DSH run on monoclinic lanthanum yttrium aluminum sulfide (La3YAl4S12) (space group Pm) finished: calculated lowest direct bandgap = 3.596 eV
SG4 run on β-PbO2 (space group P42/mnm), +1.5% biaxial strain in the (110) plane finished: energy relative to the unstrained structure = 6.308 meV per atom, mean in-plane normal stress in the tension-positive convention = 4.926 GPa